Computed values

| crystal | space group | case | functional | V/N [A^3/atom] |
|---|---|---|---|---|
| Cr2NbMoN4 | P3m1 | +0.5% biaxial strain in the (0001) plane | PET-OMat-S (machine-learned potential) | 9.5 |
| ordered SnS0.5Te0.5 | C2/m | - | PET-OMat-S (machine-learned potential) | 28.8 |